Q: What does r2SCAN meta-GGA give for Sr3SiO5 (tristrontium silicate) in P4/ncc?
A: The ρ is 4.72 g/cc, the E_compound − E_competing phases is 6 meV atom⁻¹ and the cohesive energy is 5.91 eV atom⁻¹.

Task: estimate the r2SCAN meta-GGA result for Sr16Hf7PoO32 in P2/m.
Answer: ρ 6.47 g/cc, E_compound − E_competing phases 25 meV atom⁻¹ and cohesive energy 6.25 eV atom⁻¹

Task: estimate the r2SCAN meta-GGA result for MgPdTeO6 in Pnc2.
Answer: ρ 6.13 g/cc, E_compound − E_competing phases 38 meV atom⁻¹ and cohesive energy 4.10 eV atom⁻¹

As measured, SiC (phase not stated) has a density of 3211 kg/m³, or 3.211 g/cm³ (whisker). As measured, SiC (zinc blende, F-43m) has a cohesive energy of 1185 kJ/mol.
Task: estimate the r2SCAN meta-GGA result for 24R-silicon carbide in R3m.
Answer: ρ 3.17 g/cc and cohesive energy 6.34 eV atom⁻¹

Task: estimate the r2SCAN meta-GGA result for Os2Ir7B in P-6m2.
Answer: ρ 21.46 g/cc, E_compound − E_competing phases 57 meV atom⁻¹, cohesive energy 7.20 eV atom⁻¹ and electronic DOS g(EF) 0.91 per eV per atom

In the lab, SiS2 (Ibam) shows a cohesive energy of 4.21 eV per atom (heats of formation). In the lab, SiS2 (orthorhombic, Ibam) shows a density of 2.02 g/cm³.
Task: estimate the r2SCAN+rVV10 result for tetragonal silicon disulfide.
Answer: ρ 2.35 g/cc, E_compound − E_competing phases 7 meV atom⁻¹ and cohesive energy 4.40 eV atom⁻¹

Q: What does r2SCAN meta-GGA give for Hf9Al8B12 in P-3m1?
A: The ρ is 8.66 g/cc, the E_compound − E_competing phases is 128 meV atom⁻¹, the cohesive energy is 6.24 eV atom⁻¹ and the electronic DOS g(EF) is 0.20 per eV per atom.

Task: estimate the r2SCAN meta-GGA result for WCo5 intermetallic in P63/mmc.
Answer: ρ 11.85 g/cc, E_compound − E_competing phases 157 meV atom⁻¹, cohesive energy 5.11 eV atom⁻¹ and electronic DOS g(EF) 0.75 per eV per atom

Task: estimate the r2SCAN+rVV10 result for PuB6O12 in R-3.
Answer: ρ 4.03 g/cc, E_compound − E_competing phases 131 meV atom⁻¹ and cohesive energy 6.47 eV atom⁻¹

Task: estimate the r2SCAN+rVV10 result for CsRb5Mg5Br2Cl14 in I4mm.
Answer: ρ 3.15 g/cc, E_compound − E_competing phases 4 meV atom⁻¹ and cohesive energy 3.56 eV atom⁻¹

In experiments on Ga2S3 (Cc), the density is 3.77 g/cm³ (monoclinic, wurtzite superstructure) and the cohesive energy is 3.92 eV per atom (heats of formation).
Task: estimate the r2SCAN meta-GGA result for monoclinic Ga2S3 in Cc.
Answer: ρ 3.56 g/cc, E_compound − E_competing phases -32 meV atom⁻¹ and cohesive energy 3.70 eV atom⁻¹

Task: estimate the r2SCAN meta-GGA result for CoAlSi (cobalt aluminum silicide) in Pnma.
Answer: ρ 4.65 g/cc, E_compound − E_competing phases 119 meV atom⁻¹, cohesive energy 4.64 eV atom⁻¹ and electronic DOS g(EF) 0.61 per eV per atom

Measurements on Mg3(PO4)2 (P21/c) find a density of 2.76 g/cm³ (farringtonite, calculated from X-ray cell).
Task: estimate the r2SCAN meta-GGA result for chopinite Mg3(PO4)2 in P21/c.
Answer: ρ 3.06 g/cc, E_compound − E_competing phases -51 meV atom⁻¹ and cohesive energy 5.52 eV atom⁻¹

Task: estimate the r2SCAN+rVV10 result for K2Zn5Te6 (potassium zinc telluride) in P-4m2.
Answer: ρ 5.06 g/cc, E_compound − E_competing phases 55 meV atom⁻¹ and cohesive energy 2.61 eV atom⁻¹

Q: What does r2SCAN meta-GGA give for TiNbInB3 (titanium niobium indium boride) in P-3m1?
A: The ρ is 6.75 g/cc, the E_compound − E_competing phases is 69 meV atom⁻¹, the cohesive energy is 6.12 eV atom⁻¹ and the electronic DOS g(EF) is 0.33 per eV per atom.

Measurements on ScMnSi (P-62m) find a density of 4.44 g/cm³ (Fe2P type, X-ray density, X-ray diffraction).
Task: estimate the SCAN result for ScMnSi (scandium manganese silicide) in P-62m.
Answer: ρ 4.36 g/cc and electronic DOS g(EF) 0.58 per eV per atom

Q: What does r2SCAN+rVV10 give for SnGeO3 in R-3?
A: The ρ is 5.44 g/cc, the E_compound − E_competing phases is 22 meV atom⁻¹ and the cohesive energy is 4.94 eV atom⁻¹.

Task: estimate the r2SCAN meta-GGA result for Mo4SiB2 in Cmmm.
Answer: ρ 8.53 g/cc, E_compound − E_competing phases 126 meV atom⁻¹, cohesive energy 5.99 eV atom⁻¹ and electronic DOS g(EF) 0.55 per eV per atom

Q: What does r2SCAN+rVV10 give for SbP in P2/m?
A: The ρ is 5.10 g/cc, the cohesive energy is 3.10 eV atom⁻¹ and the electronic DOS g(EF) is 0.13 per eV per atom.

Q: What does r2SCAN meta-GGA give for Sr3C4Te in C2/m?
A: The ρ is 3.85 g/cc, the E_compound − E_competing phases is 28 meV atom⁻¹ and the cohesive energy is 5.36 eV atom⁻¹.

Task: estimate the r2SCAN meta-GGA result for Mg2Ni3Pt intermetallic in P63/mmc.
Answer: ρ 8.44 g/cc, E_compound − E_competing phases 28 meV atom⁻¹, cohesive energy 4.20 eV atom⁻¹ and electronic DOS g(EF) 0.55 per eV per atom

Q: What does r2SCAN+U give for NiTeO3 (nickel tellurite) in R-3?
A: The ρ is 5.12 g/cc and the E_compound − E_competing phases is 18 meV atom⁻¹.

Q: What does r2SCAN meta-GGA give for CsAuTe (cesium gold telluride) in Pmma?
A: The ρ is 6.18 g/cc, the E_compound − E_competing phases is -53 meV atom⁻¹ and the cohesive energy is 2.95 eV atom⁻¹.

Q: What does r2SCAN meta-GGA give for Cu2CdGeO4 in I-42m?
A: The ρ is 6.15 g/cc, the E_compound − E_competing phases is 165 meV atom⁻¹, the cohesive energy is 4.05 eV atom⁻¹ and the electronic DOS g(EF) is 0.33 per eV per atom.

Q: What does r2SCAN meta-GGA give for Dy6Ni16Ge7 (dysprosium nickel germanide) in Fm-3m?
A: The ρ is 9.68 g/cc, the E_compound − E_competing phases is 42 meV atom⁻¹ and the electronic DOS g(EF) is 0.71 per eV per atom.

Task: estimate the r2SCAN meta-GGA result for Hg2Pd2O7 (mercury palladium oxide) in Fd-3m.
Answer: ρ 9.24 g/cc, E_compound − E_competing phases 83 meV atom⁻¹, cohesive energy 2.99 eV atom⁻¹ and electronic DOS g(EF) 0.45 per eV per atom

Task: estimate the r2SCAN+rVV10 result for ScSBr in Pmmn.
Answer: ρ 3.43 g/cc, E_compound − E_competing phases -9 meV atom⁻¹ and cohesive energy 5.03 eV atom⁻¹

Q: What does r2SCAN+U give for BaMgO2 (barium magnesium oxide) in P3121?
A: The ρ is 4.74 g/cc and the E_compound − E_competing phases is 55 meV atom⁻¹.

In experiments on LiGaO2 (orthorhombic, Pna21), the density is 4.17 g/cm³ (single crystal).
Q: What does r2SCAN+rVV10 give for alpha-LiGaO2 in R-3m?
A: The ρ is 5.18 g/cc and the cohesive energy is 4.82 eV atom⁻¹.

Task: estimate the r2SCAN+U result for HgMn3O7 (mercury manganese oxide) in P-1.
Answer: ρ 5.98 g/cc and E_compound − E_competing phases 22 meV atom⁻¹

Q: What does r2SCAN meta-GGA give for Ca2SiS4 (calcium thiosilicate) in P21/m?
A: The ρ is 2.52 g/cc, the E_compound − E_competing phases is 49 meV atom⁻¹ and the cohesive energy is 4.67 eV atom⁻¹.

Task: estimate the r2SCAN+rVV10 result for NaSr4GaAs2Te3 in Cccm.
Answer: ρ 4.66 g/cc, E_compound − E_competing phases 45 meV atom⁻¹ and cohesive energy 3.79 eV atom⁻¹